First-principles data

Within r2SCAN meta-GGA, B diffusion along the Σ13 (31-40)[0001] symmetric tilt grain boundary in hcp Ru (remark: this method missed its lab check) is found to have a segregation energy from the Ru lattice interior, most stable bulk site as reference (negative = stable segregation) of -1.81 eV.